Crystal, System, Method, Remark, Result
amorphous SiO₂ surface bearing 4.1 OH groups per nm², "reaction [C2H3O2]* + Ru(EtCp)(dmpd) → dmpd* + [C2H3O2]Ru(EtCp) (Ru(EtCp)(dmpd) = (2,4-dimethylpentadienyl)(ethylcyclopentadienyl)ruthenium) at a full inhibitor layer of acetic acid (bound by AcOH + OH* → C2H3O2* + H2O; 3.4 per nm²), less one molecule per cell,, cell footprint 1.45 nm², gas pressure set to 10 Pa", transition-state theory on optB88-vdW//r2SCAN+rVV10, "not checked against measurements; a higher saddle may lie on the way; from a constrained structure, not a true saddle; one patch of a glass that a learned potential made; the slab has a lower form; with estimated vibrations", "log10 of the site-normalized net reaction rate in s⁻¹ at 150 °C, with competing channels neglected -39.3; log10 of the site-normalized net reaction rate in s⁻¹ at 250 °C, with competing channels neglected -32.0; log10 of the site-normalized net reaction rate in s⁻¹ at 350 °C, with competing channels neglected -27.1"
amorphous Si3N4 with 4.3 NH2 and 4.3 NH per nm², "reaction N-H* + MoO2Br2 → N-MoO2Br* + HBr at a full inhibitor layer of acetic acid (bound by AcOH + NH2* → C2H3O2* + NH3; 4.3 per nm²), 1.16 nm² cell, gas at 10 Pa", transition-state theory on r2SCAN+rVV10, not checked against measurements; its edge-sharing tetrahedra may be unusually reactive; one patch of a glass that a learned potential made; the slab has a lower form; with estimated vibrations, "log10 of the site-normalized net reaction rate in s⁻¹ at 250 °C, with competing channels neglected -5.2; log10 of the site-normalized net reaction rate in s⁻¹ at 400 °C, with competing channels neglected -4.2; log10 of the site-normalized net reaction rate in s⁻¹ at 550 °C, with competing channels neglected -3.5"
Ru(0001) (clean surface), "reaction Si(nPr)Cl3 → SiC3H7* + Cl* + Cl* + Cl* (Si(nPr)Cl3 = trichloro(propyl)silane), cell footprint 1.01 nm², gas pressure set to 10 Pa", transition-state theory on r2SCAN+rVV10, this method missed its lab check on sticking probabilities; with estimated vibrations, "log10 of the site-normalized net reaction rate in s⁻¹ at 150 °C, with competing channels neglected 3.8; log10 of the site-normalized net reaction rate in s⁻¹ at 250 °C, with competing channels neglected 3.1; log10 of the site-normalized net reaction rate in s⁻¹ at 350 °C, with competing channels neglected 2.5; log10 of the site-normalized net reaction rate in s⁻¹ at 450 °C, with competing channels neglected 2.0"